- orthorhombic NiGe in Pnma, (001) surface, 8.6 Å film: BLYP WF 4.05 eV